{"compound": "CoAu3AgCd3", "space_group": "P4mm", "system": "-2.4% uniaxial strain along [001]", "method": "DFT-PBE", "density of states within about 0.2 eV of the Fermi level [states/eV per atom]": 0.554, "spin polarisation near the Fermi level [%]": -47.86, "largest spin moment on one atom [μB]": 1.552, "energy relative to the unstrained cell [meV/atom]": 1.025, "uniaxial stress, positive in tension [GPa]": -0.692}
{"compound": "Mo4N5Y", "space_group": "P4/mmm", "system": "+3% [001] uniaxial strain, lateral dimensions fixed", "method": "DFT-PBE", "density of states within about 0.2 eV of the Fermi level [states/eV per atom]": 0.765}